First-principles data

Ti adatom, Se side, on free-standing monolayer Janus 2H-WSSe by HSE06 → favored charge state with the Fermi energy at the gap centre 1 e, most positive stable charge state 1 e, smallest stable q (signed) 0.00 e
interstitial Mo inside the layer in free-standing monolayer MoS2 (2H) under 2% biaxial tension by r²SCAN+rVV10 → favored charge state with the Fermi energy at the gap centre 0.00 e